First-principles data

Calculations on the reaction CH3CHCH3* → CH3CCH3* + H* on Si-terminated NiSi2(111) with r2SCAN+rVV10//rev-vdW-DF2 (remark: not checked against measurements) yield a reaction energy with each species adsorbed separately of 1.12 eV.
With harmonic transition-state theory on rev-vdW-DF2, we obtain for the reaction CH3CHCH2* → CH3CCH2* + H* on Al-terminated θ-CuAl2(001) (remark: this method missed its lab check on barriers) a log10 k_fwd (s⁻¹) at 200 °C of 1.0, a log10 k_fwd (s⁻¹) at 300 °C of 3.2, a log10 k_fwd (s⁻¹) at 400 °C of 4.7, a lg(k_rev/s⁻¹) at 300 °C, site-normalised, unit coverages of 3.2 and a log10 of the reactive uptake coefficient per gas-surface collision at T = 300 °C of -5.1.